Simulation summary

Compound; Symmetry; Case; Functional; Substitution energy [eV]
HfTa2C3; Immm; B-for-C substitution (B_C) (site 1 of 2), -1.5% (001) biaxial strain ({110} of the parent cubic lattice), 1 out of 15 replaced; LDA; 0.46
InGaSe2; R3m; Hg substituting for Ga, 1 in 7; PBE+D3(BJ); 1.00
CdSiCTe; R3m; Al-for-Cd substitution (Al_Cd), 1/7 substitution; r2SCAN; -1.90
ordered W0.375Mo0.625N; Cm; vanadium-for-W substitution (site 1 of 3), 1/6 substitution; PBE; -1.73